{"formula": "GdOCl", "sg": "P4/nmm", "case": "+3% uniaxial strain along [001]", "xc": "SevenNet-0 (machine-learned potential)", "volume [Å³ per atom]": 18}
{"formula": "monoclinic Ba2Ir2Al7Cd", "sg": "P2/m", "xc": "MACE-MPA-0 (machine-learned potential)", "lowest optical phonon at the zone centre (negative if imaginary) [cm⁻¹]": 46.45}
{"formula": "NiAs-type NbS", "case": "under 5 GPa pressure", "xc": "BLYP", "density of states within about 0.2 eV of the Fermi level [states/eV per atom]": 0.737, "mean Fermi velocity [10⁵ m/s]": 4.783}
{"formula": "cubic Li2MoO4", "sg": "Fd-3m", "xc": "PBEsol", "remark": "doubtful", "hole mass (harmonic mean over directions) [m_e]": 1.851}